| crystal | expt. | functional | remark | result |
|---|---|---|---|---|
| cubic CdTe(110)/tetragonal CdZnTe2(112) [zincblende (110)] stack, lattice match 2 | - | r²SCAN+rVV10 with HSE06 band edges | not checked against measurements | barrier height for holes going from CdTe to CdZnTe2 -0.07 eV; barrier height for electrons going from CdZnTe2 to CdTe -0.31 eV |
| Fm-3m NdSe(100) on F-43m CdS(100) | - | r²SCAN+rVV10 with HSE06 band edges | this method failed a lab check: a barrier's change between two metals on one substrate; 4f levels left out | electron Schottky barrier 0.60 eV; hole Schottky barrier 1.51 eV |
| InAlAs2(110) contacted by ScAg | - | r²SCAN with HSE06 band edges | this method failed its lab check | electron Schottky barrier 0.39 eV; hole Schottky barrier 0.97 eV |
| amorphous Ho0.5Sr0.5O1.07N0.12 on GaN | - | dielectric-dependent PBE0 | a learned potential made the glass; 4f levels left out | calculated Eg,ins 3.677 eV |
| crystalline Zr3TiN4/a-Al2O3, interfacial oxygen 7 nm⁻² | - | r2SCAN | a learned potential made the glass; this method failed its lab check | effective work function (EWF) 5.127 eV |
| crystalline Tc3Mo/a-Al2O3, interfacial oxygen 7 nm⁻² | - | r2SCAN | a learned potential made the glass | vacuum work function of the separated metal slab 5.503 eV; unrelaxed interfacial separation energy per unit area 1.652 J/m2 |
| Cr(110) deposited on 4H-type SiC(11−20) | Cr on SiC: Schottky barrier for electrons 1.2 eV (300 K, n-type, highest reported value) | r²SCAN+rVV10 with HSE06 band edges | - | electron Schottky barrier 1.37 eV |
| c-BN(110) contacted by CoGa | - | r2SCAN | - | energy per unit interface area 3.35 J/m2 |
| tetragonal MoSi2(001) on top of cubic Ag2O(110) | - | r²SCAN+rVV10 | this method failed a lab check: work of separation | work of separation W_sep 3.44 J/m2 |
| R-3m LaCuO2(01-12) on R-3m RbSmSe2(11-20) | - | r²SCAN+rVV10 with HSE06 band edges | 4f levels left out | barrier height for holes going from LaCuO2 to RbSmSe2 -0.99 eV; barrier height for electrons going from RbSmSe2 to LaCuO2 0.32 eV |
| AlSb(001) contacted by ZrSi2 | - | r²SCAN with HSE06 band edges | this method failed a lab check: a barrier's change between two contacts on one III–V crystal; this method failed a lab check: a barrier's change between two nitrides or other such compounds on Si or Ge | electron Schottky barrier 0.67 eV; hole Schottky barrier 0.90 eV |
| cubic SiC2N4(111) (distorted by relaxation) on top of hexagonal Co(10-10) | - | r²SCAN+rVV10 | an idealized interface; this method failed its lab check | inverse interfacial capacitance density at fixed ionic positions -4.0 m²/F; clamped-ion equivalent oxide thickness change ΔEOT -1.4 Å |